Computed values

Au5Ga (space group R32), +1% biaxial strain in the (11-20) plane / PBEsol (remark: doubtful) / E_strain: 1.080 meV atom⁻¹
orthorhombic Si2GeO6 (space group C222), +1.5% biaxial strain in the (100) plane / PBEsol / E_strain: 3.161 meV atom⁻¹ / direction-averaged in-plane stress σ_ip (positive for tension): 2.409 GPa
β-SiC, -1% biaxial strain in the (001) plane / EDIP (force field) / E_strain: 2.913 meV atom⁻¹ / direction-averaged in-plane stress σ_ip (positive for tension): -4.570 GPa
Ir2GeSi (space group P21), +1.5% biaxial strain in the (001) plane, other dimensions held / PBE / E_strain: 8.856 meV atom⁻¹ / direction-averaged in-plane stress σ_ip (positive for tension): 6.705 GPa